Calculated properties

Formula & Symmetry & Case & Theory & Calculated band gap [eV] & expt. \\
\hline
wurtzite SiC & - & +1% biaxial strain in (10-10), no Poisson relaxation & GW (G₀W₀@PBE) & 3.08 & unstrained SiC (2H, P63mc): band gap 3.3 eV (indirect) \\
NiAs-type ZrTe & P63/mmc & - & vdW-DF-cx & 0.00 & - \\
fluorite CdF2 & Fm-3m, cubic & pressure: 2.5 GPa & GW (G₀W₀@PBE) & 5.67 & CdF2 (cubic fluorite, Fm-3m) at ambient pressure: band gap 8.0 eV \\
antifluorite Rb2Se & Fm-3m & - & r²SCAN & 2.20 & - \\